Calculated properties

Compound	Method	H···S distance for the cleaved bond in the product [Å]	BO_Mayer(H–S) of the broken bond in the product	d(Mo–S) of the new bond in the product [Å]	Mayer bond order between the newly bonded Mo and S atoms in the product	d(H–O) of the new bond in the product [Å]	Mayer bond order between the newly bonded H and O atoms in the product
formation of Mo(OH)(SH)Cl₄ from MoOCl₄ and H₂S via gas-phase addition	ωB97X-D3(BJ)	4.46	0.00	2.34	1.30	0.97	0.91